MoSi2 (I4/mmm), Al on Mo's site by DFT (PBEsol) (remark: not checked against measurements; may not be converged with the cell's size) => relative formation energy of Al (most stable site = 0) under extreme Mo-rich conditions, at which a native defect forms at no energy cost 7.14 eV, relative formation energy of Al (most stable site = 0) under extreme Si-rich conditions, at which a native defect forms at no energy cost 0.00 eV, E_f − E_f,min for Al sites at mid-range chemical potentials 2.82 eV
CoSi2 (Fm-3m), aluminum at an interstitial site (Al_i) by r2SCAN meta-GGA (remark: not checked against measurements) => relative formation energy of Al (most stable site = 0) under extreme Co-rich conditions, at which a native defect forms at no energy cost 1.05 eV, relative formation energy of Al (most stable site = 0) under extreme Si-rich conditions, at which a native defect forms at no energy cost 0.58 eV, E_f − E_f,min for Al sites at mid-range chemical potentials 0.81 eV
Ni2Si (Pnma), Al on Ni's site, the 4c Ni site whose nearest neighbor is Si at 2.29 Å by r2SCAN meta-GGA (remark: not checked against measurements) => relative formation energy of Al (most stable site = 0) under extreme Ni-rich conditions, at which a native defect forms at no energy cost 2.82 eV, relative formation energy of Al (most stable site = 0) under extreme Si-rich conditions, at which a native defect forms at no energy cost 0.36 eV, E_f − E_f,min for Al sites at mid-range chemical potentials 1.15 eV
NbSi2 (P6_222), aluminum on the silicon site (Al_Si) by DFT (PBEsol) (remark: not checked against measurements) => relative formation energy of Al (most stable site = 0) under extreme Nb-rich conditions, at which a native defect forms at no energy cost 0.00 eV, relative formation energy of Al (most stable site = 0) under extreme Si-rich conditions, at which a native defect forms at no energy cost 1.62 eV, E_f − E_f,min for Al sites at mid-range chemical potentials 0.00 eV